DFT results

formula, symmetry, theory, mean distance from Cl to its 6 nearest neighbours [Å]
Ba2C2Cl, C2/c, r2SCAN meta-GGA, 3.333